{"formula": "SiO₂ on strained Si₀.₅Ge₀.₅(001), lattice-matched in-plane to Si", "case": "Si dangling bond (backed by two Si and one Ge, a centre of the Pb family) with N in place of the Si near the interface, 0.9 Å into the Si0.5Ge0.5 from interface 1", "xc": "r2SCAN", "remark": "one site in one model; one charge is only metastable; the same calculation in HSE06 missed its lab check", "transition level above valence band of Si0.5Ge0.5 (0/-1) [eV]": 1.02, "transition level above valence band of Si0.5Ge0.5 (0/-2) [eV]": 0.88, "transition level above valence band of Si0.5Ge0.5 (-1/-2) [eV]": 0.73}